Computed values

At the r2SCAN meta-GGA level, CePt₄In (F-43m) (-2% biaxial strain in the (001) plane) shows a density ρ of 15.79 g/cm³, a ⟨d_NN⟩ of 2.786 angstrom, a shortest Ce–neighbor distance in the first coordination shell of 3.113 angstrom, a maximum first-shell bond length around cerium of 3.284 angstrom and an ε_zz (z normal to the (001) plane) of 2.422 %.
According to r2SCAN meta-GGA, Sn2BiTeSe3 (C2) has a density ρ of 6.250 g/cm³, a ⟨d_NN⟩ of 2.812 angstrom, an a-axis length of 14.30 angstrom, a b of 8.207 angstrom, a lattice constant c of 10.20 angstrom and a conventional unit cell angle β of 133.9 degrees.
According to r2SCAN meta-GGA, Cd₄MnS₄Se (I-4) (spins alternating (110) planes) has a density ρ of 4.667 g/cm³ and a ⟨d_NN⟩ of 2.496 angstrom.
At the r2SCAN meta-GGA level, VTiTaGe3 (Imm2) shows a density ρ of 8.126 g/cm³, a ⟨d_NN⟩ of 2.539 angstrom, an a-axis length of 3.640 angstrom, a b of 5.150 angstrom, a lattice constant c of 10.85 angstrom and a mean distance d_avg of the 6 nearest atoms from the Ge site of 2.570 angstrom.
According to r²SCAN+rVV10, OsF₂I₂ (Cmmm) has a density ρ of 6.841 g/cm³, a ⟨d_NN⟩ of 2.218 angstrom, an a-axis length of 7.554 angstrom, a b of 7.832 angstrom, a lattice constant c of 3.955 angstrom and a mean distance d_avg of the 2 nearest atoms from the Os site of 1.909 angstrom.
According to HSE06 hybrid DFT, Hg₂Cd₃Se₄Te (Imm2) has a density ρ of 6.457 g/cm³, a ⟨d_NN⟩ of 2.689 angstrom, an a-axis length of 4.418 angstrom, a b of 4.423 angstrom, a lattice constant c of 31.11 angstrom and a mean distance d_avg of the 4 nearest atoms from the Hg site of 2.716 angstrom.
At the DFT (PBEsol) level, Ag₄Ga₄SeSTe₆ (Pm) shows a density ρ of 7.334 g/cm³, a ⟨d_NN⟩ of 2.765 angstrom, an a-axis length of 6.850 angstrom, a b of 3.960 angstrom, a lattice constant c of 13.44 angstrom and a conventional unit cell angle β of 99.89 degrees.
At the HSE06 hybrid DFT level, Re₂AlGaSi₂ (I-4m2) shows a density ρ of 10.83 g/cm³, a ⟨d_NN⟩ of 2.556 angstrom, an a-axis length of 6.336 angstrom and a lattice constant c of 16.05 angstrom.
According to r2SCAN meta-GGA, Ga₅N₂As₂Sb (Cm) has a density ρ of 5.829 g/cm³, a ⟨d_NN⟩ of 2.182 angstrom, an a-axis length of 12.31 angstrom, a b of 3.744 angstrom, a lattice constant c of 9.233 angstrom and a conventional unit cell angle β of 119.8 degrees.
According to r2SCAN meta-GGA, CdHg₃Ge₂Si₂P₈ (C2) has a density ρ of 5.457 g/cm³, a ⟨d_NN⟩ of 2.318 angstrom, an a-axis length of 8.024 angstrom, a b of 10.97 angstrom, a lattice constant c of 8.042 angstrom and a conventional unit cell angle β of 90.01 degrees.
Measurements on AgInSe2 (chalcopyrite, I-42d) find a density of 5.81 g/cm³ (X-ray). At the r2SCAN meta-GGA level, AgInSe₂ (Ama2) shows a density ρ of 5.605 g/cm³, a ⟨d_NN⟩ of 2.584 angstrom, an a-axis length of 8.657 angstrom, a b of 8.643 angstrom, a lattice constant c of 12.06 angstrom and a mean distance d_avg of the 4 nearest atoms from the In site of 2.642 angstrom.
At the r2SCAN meta-GGA level, Cs₂IrF₅ (P4/mmm) shows a density ρ of 5.201 g/cm³, a ⟨d_NN⟩ of 2.289 angstrom, an a-axis length of 6.582 angstrom, a lattice constant c of 4.075 angstrom and a mean distance d_avg of the 6 nearest atoms from the Ir site of 2.020 angstrom.
At the DFT (PBEsol) level, Ga4N2AsSb (Pmm2) shows a density ρ of 5.784 g/cm³, a ⟨d_NN⟩ of 2.148 angstrom, an a-axis length of 3.168 angstrom, a b of 8.206 angstrom, a lattice constant c of 5.562 angstrom and a mean distance d_avg of the 2 nearest atoms from the Ga site of 2.056 angstrom.
At the r2SCAN meta-GGA level, MgCu₇S₅Se₃ (P3m1) shows a density ρ of 4.755 g/cm³, a ⟨d_NN⟩ of 2.272 angstrom, an a-axis length of 3.744 angstrom, a lattice constant c of 24.93 angstrom and a mean distance d_avg of the 4 nearest atoms from the Cu site of 2.291 angstrom.
Experiment gives UAl2 (Fd-3m) a density of 8.1 g/cm³ (293 K) and a = 7.76 Å (MgCu2 type (C15)). At the DFT (PBEsol) level, UAl2 (Fd-3m) shows a density ρ of 8.799 g/cm³, a ⟨d_NN⟩ of 2.846 angstrom, an a-axis length of 7.611 angstrom and a mean distance d_avg of the 6 nearest atoms from the Al site of 2.691 angstrom.
At the r2SCAN meta-GGA level, Mg₂NiLi (Fm-3m) shows a density ρ of 3.017 g/cm³, a ⟨d_NN⟩ of 2.733 angstrom, an a-axis length of 6.312 angstrom and a mean distance d_avg of the 8 nearest atoms from the Li site of 2.733 angstrom.
At the r2SCAN meta-GGA level, HfGeO4 (Pmmn) shows a density ρ of 8.261 g/cm³, a ⟨d_NN⟩ of 1.924 angstrom, an a-axis length of 3.265 angstrom, a b of 3.563 angstrom, a lattice constant c of 10.89 angstrom and a mean distance d_avg of the 4 nearest atoms from the Ge site of 1.895 angstrom.
According to r2SCAN meta-GGA, TaCo₂Pd (Pmmn) has a density ρ of 12.66 g/cm³, a ⟨d_NN⟩ of 2.590 angstrom, an a-axis length of 4.329 angstrom, a b of 5.344 angstrom, a lattice constant c of 4.595 angstrom and a mean distance d_avg of the 12 nearest atoms from the Co site of 2.652 angstrom.
At the r2SCAN meta-GGA level, Mn₅Pt₄Au (P4/mmm) (spins alternating (110) planes) shows a density ρ of 13.78 g/cm³ and a ⟨d_NN⟩ of 2.716 angstrom.
At the DFT (PBEsol) level, Mg₂Pt₁₀As₃P (C2) shows a density ρ of 14.50 g/cm³, a ⟨d_NN⟩ of 2.414 angstrom, an a-axis length of 8.274 angstrom, a b of 10.08 angstrom, a lattice constant c of 6.796 angstrom and a conventional unit cell angle β of 114.3 degrees.
At the r2SCAN meta-GGA level, Sc₃Pd (Cmcm) shows a density ρ of 4.585 g/cm³, a ⟨d_NN⟩ of 2.771 angstrom, an a-axis length of 3.498 angstrom, a b of 11.61 angstrom, a lattice constant c of 8.607 angstrom and a mean distance d_avg of the 6 nearest atoms from the Pd site of 2.780 angstrom.
According to r2SCAN meta-GGA, LaIrGa₂ (Cmcm) has a density ρ of 9.338 g/cm³, a ⟨d_NN⟩ of 2.696 angstrom, an a-axis length of 4.340 angstrom, a b of 18.10 angstrom, a lattice constant c of 4.260 angstrom and an avg. 1NN shell distance (Ga site) of 2.530 angstrom.
According to r2SCAN meta-GGA, Ni₇GaAs₂ (I4/mmm) has a density ρ of 8.485 g/cm³, a ⟨d_NN⟩ of 2.367 angstrom, an a-axis length of 3.635 angstrom, a lattice constant c of 18.68 angstrom and a mean distance d_avg of the 12 nearest atoms from the Ga site of 2.523 angstrom.
According to DFT (PBEsol), Y₄Co₃Pt (P4/mmm) has a density ρ of 8.122 g/cm³, a ⟨d_NN⟩ of 2.880 angstrom, an a-axis length of 4.716 angstrom, a lattice constant c of 6.686 angstrom and a mean distance d_avg of the 8 nearest atoms from the Co site of 2.884 angstrom.